Simulation summary

crystal & symmetry & case & functional & remark & result \\
\hline
SiC & No. 186 & C_Si at the C core of the basal 90° Shockley partial, 4H polytype, Burgers vector 1/3⟨1-100⟩, line along ⟨11-20⟩, glide plane (0001), core structure: glide set, with the single-period reconstruction, one defect per 12.3 Å of line & r2SCAN & this method missed its lab check in Si & binding energy to the dislocation (positive if they attract, Fermi level 0.51 eV above the valence band) 1.02 eV; binding energy to the dislocation (positive if they attract, Fermi level 2.07 eV above the valence band) 1.02 eV \\
Si & Fd-3m & V on Si's site at the Frank partial of vacancy type, Burgers vector 1/3⟨111⟩, line along ⟨110⟩, fault plane (111), core structure: 5/7 ring, with every atom fourfold, one defect per 15.4 Å of line & HSE06 on r2SCAN geometries & the same calculation in r2SCAN missed its lab check & binding energy to the dislocation (positive if they attract, Fermi level at mid-gap, charge 0 at the core and -1 in the bulk) 2.00 eV; binding energy to the dislocation (positive if they attract, charge 0) 2.34 eV; binding energy to the dislocation (positive if they attract, charge -1) 1.68 eV \\
GaAs & No. 216 & Ga-site Be impurity at the Lomer edge dislocation with As core, Burgers vector 1/2⟨110⟩, line along ⟨110⟩, glide plane (001), core structure: 5/7 ring, one defect per 16.0 Å of line & r2SCAN & this method missed its lab check in Si; includes the potential of a charged line, which depends on the cell; the crystal between the cell's cores is strongly sheared & binding energy to the dislocation (positive if they attract, Fermi level 0.24 eV above the valence band) 0.54 eV; binding energy to the dislocation (positive if they attract, Fermi level 0.37 eV above the valence band) 0.54 eV \\
AlN & No. 186 & Be substituting for Al at a mixed (a+c) threading dislocation, 1/3⟨11-23⟩(1$\bar{1}$00) slip system, dislocation line along [0001], lowest-energy core configuration found, 1 defect per 10.0 Å of dislocation length & HSE06 on r2SCAN geometries & the same calculation in r2SCAN missed its lab check in Si; may not be converged with the cell's size & binding energy to the dislocation (positive if they attract, Fermi level 1.35 eV above the valence band) 2.36 eV; binding energy to the dislocation (positive if they attract, Fermi level 4.15 eV above the valence band) 2.08 eV \\
InP & No. 216 & Ni_i at the 90° In-core Shockley partial, Burgers vector 1/6⟨112⟩, line along ⟨110⟩, glide plane (111), core structure: glide set, with the double-period reconstruction, one defect per 16.7 Å of line & r2SCAN & this method missed its lab check in Si; the clean core has a lower form, which was corrected for; includes the potential of a charged line, which depends on the cell & binding energy to the dislocation (positive if they attract, Fermi level 0.54 eV above the valence band) 1.13 eV; binding energy to the dislocation (positive if they attract, Fermi level 1.03 eV above the valence band) 0.64 eV \\
GaP & No. 216 & Ga-site Si at the Ga core of the 90° Lomer dislocation, Burgers vector 1/2⟨110⟩, line along ⟨110⟩, glide plane (001), core structure: 5/7 ring, one defect per 15.4 Å of line & HSE06 on r2SCAN geometries & the same calculation in r2SCAN missed its lab check in Si; includes the potential of a charged line, which depends on the cell; the crystal between the cell's cores is strongly sheared & binding energy to the dislocation (positive if they attract, charge +1) 1.19 eV \\